DFT results

scalar-relativistic ωB97M-V gives an isolated pair of neutral Ga and In atoms (lowest electronic state found, head-on collision, by centre-of-mass energy) (remark: not checked against measurements) a distance of closest approach (at 1000 eV) of 0.634 Å and a distance of closest approach (at 3000 eV) of 0.4571 Å. r2SCAN+rVV10 gives polar orthorhombic (Pca21) ZrO2 with Sc on 6.25% of the cation sites and Nb on 6.25% of the cation sites (stress-free, one quasi-random Zr28Sc2Nb2O64 cell) a volume per cation site of 33.63 Å³ and a mean polar displacement of the anions from their fluorite sites of 0.286 Å. r2SCAN+rVV10//rev-vdW-DF2 predicts that the reaction CH2NH2* → CH2NH* + H* on Al-terminated γ-TiAl(110) (remark: not checked against measurements; the slab's lower magnetic state isn't used) has a reaction energy (each species adsorbed separately) of -0.42 eV. ωB97X-D3(BJ) predicts that gaseous pyridine has a C-H bond length of 1.085 Å, a C-C bond length of 1.389 Å and a C-N bond length of 1.332 Å. r2SCAN+rVV10//rev-vdW-DF2 gives the reaction SiH2OCH(CH2N(CH3)2)(CH3)* → SiHOCH(CH2N(CH3)2)(CH3)* + H* on Ni-terminated δ-Ni2Si(100) (axes b < a < c) (remark: not checked against measurements) a reaction energy (each species adsorbed separately) of 0.41 eV. rev-vdW-DF2 predicts that TiCpCl3 adsorbed on Si-terminated C54-TiSi2(111) precovered with 8.8 Cl per nm² (in-plane cell area 1.36 nm²) (remark: the surface itself rearranges; the layer rearranges into a lower form than its reference; the search may have missed a lower arrangement of the layer; may include a further rebuilding of the surface) has a longest Ti-C bond length within the adsorbate of 2.38 Å, a C-C bond length within the adsorbate of 1.42 Å and a longest Ti-Cl bond length within the adsorbate of 2.24 Å. collision-limit rate theory on PBE0-D3(BJ)//ωB97X-D3(BJ) predicts that the reaction of IrCl(CO)3 with CH3OH to form Ir(CH3O)(CO)3 and HCl in the gas phase (remark: the same calculation in ωB97M-V missed its lab check on rates; no saddle was found, and the real rate may be far lower) has a log10 of an upper bound on the rate constant in cm³ molecule⁻¹ s⁻¹ (100 °C, high-pressure limit) of -23.1, a log10 of an upper bound on the rate constant in cm³ molecule⁻¹ s⁻¹ (200 °C, high-pressure limit) of -20.3, a log10 of an upper bound on the rate constant in cm³ molecule⁻¹ s⁻¹ (300 °C, high-pressure limit) of -18.5 and a log10 of an upper bound on the rate constant in cm³ molecule⁻¹ s⁻¹ (400 °C, high-pressure limit) of -17.2. r2SCAN molecular dynamics gives a knocked-on oxygen atom in alumina (corundum structure, PKA coordinated by 4 Al, 190-atom supercell, T = 0 K, recoil direction about 3° from [11-20] and 24° from the direction to a bonded neighbor, impact parameter 0.2 Å with the O atom 4.8 Å ahead, single trajectory at a PKA energy of 42.8 eV) a distance of the struck atom from its site (at 2.51 fs) of 0.56 Å, a distance of the struck atom from its site (at 4.18 fs) of 0.89 Å, a distance of the struck atom from its site (at 5.55 fs) of 1.09 Å, a distance of the struck atom from its site (at 8.64 fs) of 1.43 Å, a distance of the struck atom from its site (at 12.67 fs) of 1.86 Å and a distance of the struck atom from its site (at 18.28 fs) of 2.41 Å. r2SCAN predicts that vacancy-compensated Sm-doped Pca2₁ HfO2, Sm on 6.25% of cation sites and vacancies on 1.56% of O sites (zero external stress, one special quasi-random Hf30Sm2O63 cell, domain-wall-free switching with interchange of the spacer and polar layers) (remark: not checked against measurements) has an energy of the reversed state relative to the start, with the dopants left in place of 20.2 meV per formula unit and a spontaneous polarization (half the charge switched along c) of 46.3 μC/cm². HSE06 on r2SCAN geometries gives a Ga atom (bonded to 5 O; 3.85 Å from the defect) at an O vacancy (charge +2; the missing O was bonded to 2 In and 2 Zn; nearest metals In at 2.2 Å, In at 2.4 Å, Zn at 2.7 Å, Zn at 2.9 Å and Zn at 3.1 Å) in amorphous InGaZnO4 quenched at 270 K/ps (remark: such values missed their lab check; a learned potential made the glass) a quadrupole coupling C_Q of ⁷¹Ga of 15.2 MHz. PBEsol predicts that Sb on Ge's site next to interstitial H in diamond-cubic Ge (space group Fd-3m) (at the measured lattice, charge 0, C3v symmetry, local vibrational mode: the highest of 2, mainly a stretch of Ge-H) (remark: the cell may be too small) has a harmonic wavenumber (64-site cell, one k-point) of 1586 cm-1. r2SCAN+rVV10 gives bis(ethylcyclopentadienyl)ruthenium adsorbed on a full inhibitor layer of dichlorodimethylsilane (bound by SiMe2Cl2 + H* → SiC2H6Cl* + HCl; 2.8 per nm²) on amorphous SiO2 film surface with an areal OH density of 4.1/nm² (A = 1.45 nm² per cell) (remark: one patch of a glass that a learned potential made; the slab has a lower form) a shortest distance from the molecule's H to an inhibitor's H of 2.18 Å, a height of the precursor's Ru above the undisturbed layer's top heavy atom of 2.0 Å and a net Bader charge of the adsorbed molecule of 0.00 e. B2GP-PLYP-D3(BJ)//ωB97X-D3(BJ) predicts that the gas-phase dissociation GaMeF → GaMe + F (remark: not checked against measurements) has a bond dissociation energy at 0 K of 4.05 eV. RPBE predicts that an Al(111) substrate with a pseudomorphic Ni coating (remark: the same calculation in r2SCAN+rVV10 missed its lab check on wetting) has an energy per atom to add monolayer 1 from the unstrained bulk metal (negative if it wets) of 0.00 eV, an energy per atom to add monolayer 2 from the unstrained bulk metal of 0.48 eV, an energy per atom to add monolayer 3 from the unstrained bulk metal of 0.25 eV, a change in surface energy from the first monolayer, against the bulk metal of 0.00 J/m², a binding energy per atom of the first monolayer against free atoms (positive if bound) of 4.13 eV and an energy per atom to bury the first monolayer under the substrate's top layer of -0.72 eV. r2SCAN+rVV10 predicts that a C atom (in C2H6N; bonded to 3 H and N; one of 2 alike) of reacted Sn(NMe2)4 (split into C6H18N3Sn (on Ge) and C2H6N (on Si)) on Si0.5Ge0.5(100)-(2×1), with one H on each dimer atom (coverage 0.82 per nm²) (remark: one random arrangement of the alloy; other products may be lower) has a shortest bond length C-H of 1.09 Å, a longest bond length C-H of 1.10 Å, a bond length C-N of 1.45 Å and a height above the adsorbate-free surface's top heavy atom of 2.3 Å. LAK on r2SCAN geometries gives an O atom (bonded to 2 In and 2 Zn; 2.83 Å from the defect) at an O vacancy (charge 0; the missing O was bonded to 3 In and 1 Ga; nearest metals In at 2.0 Å, In at 2.1 Å, In at 2.3 Å, Ga at 2.6 Å and In at 3.5 Å) in non-crystalline In–Ga–Zn oxide with [In]:[Ga]:[Zn] = 5:1:3 (remark: such values missed their lab check; a learned potential made the glass; it may ionize in a larger cell) a quadrupole coupling C_Q of ¹⁷O of 1.56 MHz. HSE06 gives titanium-site silicon in rutile titanium dioxide (space group #136) (atoms exchanged with reservoirs of the pure elements) (remark: a hybrid suits this metal reservoir poorly; not checked against measurements) a formation energy with Fermi level in mid gap of 2.04 eV, a most stable charge with Fermi level in mid gap of 0.00 e, a formation energy with Fermi level at valence band top (charge +2) of 0.77 eV and a formation energy with Fermi level at valence band top (charge 0) of 2.04 eV. r2SCAN predicts that gallium-site germanium next to a nitrogen vacancy in gallium nitride (q = 0) (remark: the vacancy's electrons may be shared out unevenly) has a Bader charge of Ga (mean over 3 atoms 2.4 Å from the defect's centre) of 1.22 e, a Bader charge of N (mean over 3 atoms 2.5 Å from the defect's centre) of -1.60 e, a Bader charge of N (mean over 5 atoms 3.2 Å from the defect's centre) of -1.59 e, a Bader charge of N (one atom 3.3 Å from the defect's centre) of -1.59 e and a Bader charge of Ga (mean over 3 atoms 3.3 Å from the defect's centre) of 1.61 e. PBEsol predicts that wurtzite Al0.75Sc0.25N with Y on 8.33% of the cation sites ((0001) film at +2% biaxial strain, one quasi-random Al32Sc12Y4N48 cell, single domain) (remark: not checked against measurements) has a piezoelectric constant e33 of 3.17 C/m², a piezoelectric constant e31 of -0.75 C/m², a piezoelectric constant e15 of -0.18 C/m² and a piezoelectric constant e31,f of a clamped film of -3.19 C/m². ωB97M-V//ωB97X-D3(BJ) gives the gas-phase dissociative electron attachment e⁻ + Sb(vinyl)Cl2 → Sb(vinyl)Cl + Cl⁻ (remark: not checked against measurements) a thermochemical threshold energy at 0 K of -0.24 eV. scalar-relativistic PBE0 gives an isolated system of one neutral technetium atom and one neutral tin atom (pair energy minus the sum of the isolated-atom energies, lowest state found) (remark: not checked against measurements) an interaction energy (0.35 Å apart) of 8432.4 eV, an interaction energy (0.4 Å apart) of 5785.3 eV, an interaction energy (0.45 Å apart) of 4149.0 eV, an interaction energy (0.5 Å apart) of 3078.2 eV, an interaction energy (0.6 Å apart) of 1764.9 eV and an interaction energy (0.7 Å apart) of 1017.3 eV. ωB97M-V/SMD//B3LYP-D4 with 12 explicit outer waters predicts that the aqueous equilibrium [Zn(H2O)6]²⁺ + P2O7⁴⁻ ⇌ [Zn(P2O7)(H2O)4]²⁻ + 2 H2O (ligand, in any protonation state: pyrophosphate) (remark: this method missed its lab check; the method's mean absolute error on like measurements is 1.8 log units) has a log10 of the binding constant at 25 °C of 12.4 and a standard Gibbs energy of reaction at 25 °C of -71.0 kJ/mol. r2SCAN with HSE06 band edges gives interstitial Ag in MgO (space group Fm-3m) (remark: a lower state may be missing; less sure for a partly filled d or f shell; an unsure finite-size correction; the carriers may be the host's own; a charge may not be stable; the host's gap may be too narrow) a transition level above valence band (+3/+2) of 0.45 eV and a transition level below conduction band (+3/+2) of 6.09 eV. B3LYP-D4/C-PCM gives the TS3 structure on the Ti–O cleavage pathway of TiF3-OTi(OH)3 (a molecular model of TiO2) reacting with HCl in water (3 further explicit waters, etchant at 1 mol/L, its parts already together, a path on which the metal first binds the new group; at this point: Ti-O breaks) a Ti-O distance (bond to the leaving group) of 3.210 Å and a magnitude of the imaginary frequency of 70 cm-1.